{"formula": "Ti2Ge5C7", "sg": "R3m, #160", "case": "-1.2% biaxial strain in the (0001) plane", "xc": "PET-OMat-S (machine-learned potential)", "energy relative to the unstrained cell [meV/atom]": 4.145, "mean in-plane stress, positive in tension [GPa]": -4.622}
{"formula": "In4Al3P4Sb3", "sg": "R3m, #160", "xc": "r²SCAN", "lowest optical phonon at the zone centre (negative if imaginary) [cm⁻¹]": 27.37, "mean lattice thermal conductivity at 300 K [W/(m K)]": 13.72, "lattice thermal conductivity across the c axis at 300 K [W/(m K)]": 16.38, "mean lattice thermal conductivity at 300 K with a single isotope of each element [W/(m K)]": 13.82}
{"formula": "Y2CoGe3", "sg": "Cm, #8", "xc": "r²SCAN", "electron-phonon coupling constant λ": 0.645, "electrons' mean free path at 300 K [nm]": 2.541}
{"formula": "K2MgTiTe4", "sg": "I-42m", "xc": "PET-OMAD-S (machine-learned potential)", "shear modulus (Hill average) [GPa]": 10.78, "Young's modulus (Hill average) [GPa]": 27.33, "elastic constant C11 [GPa]": 31.16, "elastic constant C12 [GPa]": 10.57, "elastic constant C13 [GPa]": 11.17, "elastic constant C33 [GPa]": 53.45}
{"formula": "Bi3O4I", "sg": "P4/mmm", "xc": "LDA", "static dielectric constant": 33.8}
{"formula": "Na3Ca3AsSb2", "sg": "P-62m", "xc": "HSE06", "theoretical band gap [eV]": 1.75}
{"formula": "CaCdAsH", "sg": "P63mc", "xc": "HSE06", "theoretical band gap [eV]": 1.87}
{"formula": "LaAlSi", "sg": "P-6m2, #187", "xc": "HISS", "theoretical band gap [eV]": 0.00}
{"formula": "MgCd2HgTe4", "sg": "Pm", "case": "at 4 GPa", "xc": "r²SCAN", "volume [Å³/atom]": 32.1}
{"formula": "Ga3AlPSb3", "sg": "Cm", "case": "-1% biaxial strain in the (010) plane", "xc": "PET-OMat-S (machine-learned potential)", "lowest optical phonon at the zone centre (negative if imaginary) [cm⁻¹]": 43.94}
{"formula": "V2TaSn", "sg": "Cmcm, #63", "xc": "PBEsol", "bulk modulus [GPa]": 173}
{"formula": "LiZrPtIn", "sg": "F-43m, #216", "case": "+1% biaxial strain in the (001) plane", "xc": "vdW-DF3-opt2", "energy relative to the unstrained cell [meV/atom]": 1.642, "mean in-plane stress, positive in tension [GPa]": 1.587}